DFT results

Crystal	Space group	Case	Functional	Remark	Result
polar orthorhombic (Pca21) ZrO2 with Ce on 12.5% of the cation sites, with the dopants clustered on neighbouring sites	-	stress-free, Zr28Ce4O64 cell, uniform polarization reversal with the polar and spacer layers swapping roles	r2SCAN+rVV10	-	mean distance moved by the anions relative to the cations 0.511 Å; path-averaged effective charge of an anion -1.96 e
gas-phase abstraction from RuCl4 by atomic hydrogen to form RuCl3 and HCl	-	-	CCSD(T)//ωB97X-D3(BJ)	the same calculation in ωB97M-V missed its lab check on transition metals' reaction enthalpies; a ground state's spin is unsure	enthalpy change of the reaction at 298 K -202.9 kJ mol⁻¹
InP	-	V_In–Si_In complex, charge -2, Cs symmetry, local vibrational mode: the 6th highest of 6 found about its light atoms, in a phonon gap	r2SCAN	further local modes may be missing	fraction of the mode's kinetic energy localized on the defect's Si atom 0.27; kinetic energy fraction of the mode localized on the larger contributor of the 2 P neighbors at 2.34 Å from the defect Si 0.21; fraction of the mode's kinetic energy on a P atom 2.34 Å from the defect's Si atom (smaller fraction of 2 such atoms) 0.16; kinetic energy fraction of the mode localized on a P neighbor at 2.33 Å from the defect Si 0.03; kinetic energy fraction of the mode localized on a P neighbor at 2.25 Å from the defect Si 0.03; vibration angle of the defect's Si atom from a ⟨110⟩ direction 7 deg
inward N diffusion at Mo(110)	-	N coverage 1.8 atoms/nm², from the most stable surface site to the most stable subsurface site up to 2.15 Å deep	RPBE + harmonic transition-state theory on rescaled rev-vdW-DF2 geometries and vibrations	-	log10 of the rate coefficient in 1/s at 200 °C -9.6; log10 of the rate coefficient in 1/s at 300 °C -5.7; log10 of the rate coefficient in 1/s at 400 °C -2.9
one Ga atom on free-standing monolayer 1T-ZrS2 with one S vacancy in the upper face	-	where it lands from above, in a periodic sheet of 47 atoms	HSE06+rVV10 on r2SCAN+rVV10 geometries	the spin state depends on the k-mesh	highest occupied eigenvalue aligned to the electrostatic vacuum potential on the atom's side -5.22 eV; lowest unoccupied molecular orbital (LUMO) energy with respect to the vacuum on the atom's side of the sheet -4.96 eV
HfAl	Cmcm	exactly stoichiometric	r2SCAN + transition-state theory with r2SCAN vibrations	this method missed its lab check on diffusion in compounds; a lower path may exist	-d ln D/d(1/kBT) at 300 °C, D being the net-transport (not tracer) diffusivity of Hf along b 5.26 eV; base-10 logarithm of the net-transport diffusion coefficient of hafnium along [010], as distinct from its tracer value, in cm²/s at 100 °C -71.0; base-10 logarithm of the net-transport diffusion coefficient of hafnium along [010], as distinct from its tracer value, in cm²/s at 300 °C -46.2; base-10 logarithm of the net-transport diffusion coefficient of hafnium along [010], as distinct from its tracer value, in cm²/s at 400 °C -39.3; Arrhenius prefactor for net Hf transport diffusivity (not tracer diffusivity) along b 1 cm²/s; activation volume of the non-tracer, net-transport diffusivity of Hf in the [010] direction 0.94 atomic volumes
gas-phase reaction Sn(hfac)2 + H2O → Sn(OH)(hfac) + Hhfac	-	hfac: hexafluoroacetylacetonato	transition-state theory on ωB97M-V//PBE0-D3(BJ)	not checked against measurements; the saddle lies below the separated products; the barrier from the reactants' complex may be much higher	log10 k_eff (s⁻¹) per molecule at 100 Pa co-reactant pressure and 200 °C -2.2; log10 k_eff (s⁻¹) per molecule at 100 Pa co-reactant pressure and 300 °C -1.5; log10 k_eff (s⁻¹) per molecule at 100 Pa co-reactant pressure and 400 °C -0.9
the gas-phase reaction WF5Br → WF5 + Br	-	-	a collision-limit estimate on CCSD(T)//PBE0-D3(BJ)	not checked against measurements	log10 k∞ (s⁻¹), upper bound, 200 °C -9.4; log10 k∞ (s⁻¹), upper bound, 300 °C -4.7; log10 k∞ (s⁻¹), upper bound, 400 °C -1.4
InF3 (01-12)	-	reaction In* + 3 F* + 3 Zn(C2H5)2(g) → In vacancy + In(C2H5)3(g) + 3 ZnF(C2H5)(g) at a top In atom (originally bonded to 6 F), 1.17 nm² surface cell	rev-vdW-DF2//r2SCAN+rVV10	r2SCAN+rVV10 missed its lab check on which materials etch	total reaction energy per atom removed 3.22 eV
surface reaction TaCl5(ads) + AlI3(ads) → AlClI3(ads) + TaCl4(ads) on Al-terminated Al3Ta(110)	-	-	optB88-vdW//rev-vdW-DF2	this method puts whole depositions too far uphill; a bond is so stretched that an adsorbate may be little more than its pieces; the program warned about an electronic state	ΔE of reaction with adsorbates at infinite separation -0.37 eV
gas-phase ligand exchange ScCp3 + AlH3 → ScHCp2 + AlH2Cp	-	-	ωB97X-D3(BJ)	-	ΔrS(298 K, 1 bar) 60.3 J/(mol K); ΔZPE of reaction -1.6 kJ mol⁻¹
gas-phase ion-pair dissociation e⁻ + VOCl → VCl⁺ + O⁻ + e⁻	-	-	CCSD(T)//ωB97X-D3(BJ)	not checked against measurements; some of this molecule's thresholds have a large triples correction	thermodynamic threshold (T = 0 K) 12.76 eV
CH3CHCH_ads → CH3CCH_ads + H_ads on silicon-terminated CoSi2(111)	-	-	rev-vdW-DF2	not checked against measurements	ΔE of reaction with adsorbates at infinite separation -0.08 eV
O-vacancy defect near the interface of an amorphous HfO2 film on amorphous In3GaZn2O8	-	2.0 Å into the amorphous HfO2 from interface 1, total charge +1, reaction: H in the O vacancy → the vacancy + H on a nearby anion	HISS + transition-state theory with a kT/h prefactor	one path at one site in one model; the products have a lower arrangement; not checked against measurements	log10 k_−1 (k_−1 in s⁻¹, reverse step, ZPE-corrected) at 125 °C 8.6; log10 k_−1 (k_−1 in s⁻¹, reverse step, ZPE-corrected) at 400 °C 10.6
GaN	P6_3mc	IDB*-type inversion domain boundary on the (10-10) plane, 2% biaxial tensile strain in the plane, periodic repeat of 30 Å	TASK on r2SCAN geometries	not checked against measurements; a shift away from the gap comes only from the repetition	calculated band gap reduction -0.026 eV; VBM shift relative to the perfect crystal -0.004 eV; conduction band minimum relative to that of the pristine bulk 0.022 eV
diffusion of the pair of substitutional As and a vacancy on Si sites along the Σ5 (210)[001] symmetric tilt grain boundary in diamond-cubic Si	-	q = 0 e	PBEsol	not checked against measurements	change in defect formation energy on segregation from bulk Si (negative values favour segregation) -0.98 eV